1. fcc Rh symmetric tilt Σ5 (210)/[001] GB with Zn solute, one impurity atom per 0.81 nm²: GGA-PBEsol (remark: the same calculation in r2SCAN missed its lab check) segregation energy from a substitutional site in bulk Rh (negative if bound) (most stable site) -0.32 eV